Computed values

optB86b-vdW run on Sr2Ni3 (space group Immm) (remark: doubtful: it includes the strain energy of another functional's geometry) finished: formation enthalpy = -0.1 eV/atom
TM run on FeNi2Cu (space group P4/mmm) finished: formation enthalpy = 0.0 eV/atom
DFT-PBEsol run on Ru2Al3 (space group P-3m1) finished: formation enthalpy = -0.4 eV/atom
r²SCAN+D3(BJ)-ATM+SOC run on Cu3Zn2Al (space group Cmmm) finished: formation enthalpy = -0.2 eV/atom